Computed values

BaB3C2N [C2, no. 5] by r2SCAN -> bulk modulus 111 GPa
Sr3Co2O6 [R-3c] by r2SCAN+U -> bulk modulus 131 GPa
Ca2MnAlSi2 [P-3m1, no. 164] by r2SCAN -> bulk modulus 53 GPa
Co10AlB3 [Fm-3m] by r2SCAN -> bulk modulus 223 GPa
Ti4CoNi [F-43m, no. 216] by r2SCAN -> bulk modulus 154 GPa
Mn3BeB16 [P2/m, no. 10] by r2SCAN -> bulk modulus 260 GPa
Fe3Ni4Zn [P4/mmm, no. 123] by r2SCAN -> bulk modulus 188 GPa
CsSc3In3(NO2)F20 [P-1] by r2SCAN -> bulk modulus 25 GPa
Li4AsH [Cmc2_1, no. 36] by r2SCAN+rVV10 -> bulk modulus 35 GPa
CuFeInO4 [P2/m, no. 10] by r2SCAN+U -> bulk modulus 172 GPa
NaAl(SeO4)2 [C2/m, no. 12] by r2SCAN -> bulk modulus 47 GPa
Cu4PtO5 [P4_2/m, no. 84] by r2SCAN+U+rVV10 -> bulk modulus 177 GPa